DFT results

Task: estimate the SevenNet-l3i5 (machine-learned potential) result for Sc₅GeS₄ (space group I4/m, No. 87).
Answer: bulk modulus K 92 GPa

Task: estimate the GFN1-xTB (tight binding) result for Al4GaAs5 (space group I-4).
Answer: bulk modulus K 65 GPa

Q: What does PET-MAD-S 1.6 (machine-learned potential) give for HfW₃N₄ (space group C2/m, No. 12)?
A: The bulk modulus K is 308 GPa.

Task: estimate the rev-vdW-DF2 result for MoSTe (space group P6₃mc, No. 186).
Answer: bulk modulus K 52 GPa